DFT results

Formula; Symmetry; Functional; Remark; Energy of mixing from Cu and Au in the P63/mmc structure [meV/atom]
Cu7Au; P-6m2; BEEF-vdW; doubtful: it includes the strain energy of another functional's geometry; 0.888